{"compound": "AlBN2", "space_group": "P-6m2", "method": "MACE-MPA-0 (machine-learned potential)", "remark": "doubtful: it includes the strain energy of another functional's geometry", "ΔHf [eV per atom]": -0.43}
{"compound": "Zn3GeO4", "space_group": "Cm", "method": "r²SCAN+rVV10", "ΔHf [eV per atom]": -1.46}
{"compound": "MgSiO3", "space_group": "C2/m", "system": "biaxially strained by +3% in the (100) plane", "method": "LDA", "⟨σ∥⟩ (tension positive) [GPa]": 9.951}
{"compound": "ordered Ta1.5Nb1.5CN2", "space_group": "Pm", "system": "biaxially strained by -0.5% in the (010) plane", "method": "PBE", "a-axis length [Å]": 5.197, "unit-cell parameter b [Å]": 5.881, "unit-cell edge length c [Å]": 5.273, "crystallographic density Dx [g/cc]": 10.67, "nearest-neighbor distance averaged over all atoms [Å]": 2.094, "shortest Ta–neighbor distance in the first coordination shell [Å]": 2.036}
{"compound": "AlB3N2P2", "space_group": "P3m1", "method": "MS2", "remark": "doubtful: it includes the strain energy of another functional's geometry", "ΔHf [eV per atom]": -0.18}
{"compound": "Ni4N", "space_group": "P-43m", "method": "PET-OMat-S (machine-learned potential)", "atomic volume [Å^3/atom]": 10.7}
{"compound": "GaBaLiF6", "space_group": "P-31c", "system": "under uniaxial strain of -0.5% in the [0001] direction", "method": "PBE", "energy difference ΔE with respect to the unstrained lattice [meV/atom]": 0.117, "stress along the uniaxial loading direction (positive for tension) [GPa]": -0.287}
{"compound": "ZnO", "system": "biaxially strained by -1.5% in the (0001) plane", "method": "PBEsol", "a-axis length [Å]": 3.183, "unit-cell edge length c [Å]": 5.294, "crystallographic density Dx [g/cc]": 5.818, "nearest-neighbor distance averaged over all atoms [Å]": 1.960, "shortest Zn–neighbor distance in the first coordination shell [Å]": 1.960, "maximum distance from Zn to its first-shell neighbors [Å]": 1.964, "measured": "unstrained ZnO (wurtzite, P63mc): a = 3.25, c = 5.21 Å (300 K); unstrained ZnO (zincite, P63mc): density = 5.66 g/cm³ (293 K)"}
{"compound": "WSO6", "space_group": "P4/mmm", "method": "SCAN", "density of states at the Fermi energy [states/eV per atom]": 0.528}
{"compound": "HfY2SiO7", "space_group": "Cm", "method": "PBE", "ΔHf [eV per atom]": -3.38}
{"compound": "SrAl2ZrO6", "space_group": "I-42m", "system": "at 5 GPa", "method": "PBEsol", "hole effective mass (harmonic mean over directions) [m0]": 0.965}
{"compound": "cubic TaBiBa2O6", "space_group": "Fm-3m", "method": "PBE", "hole effective mass (harmonic mean over directions) [m0]": 0.373}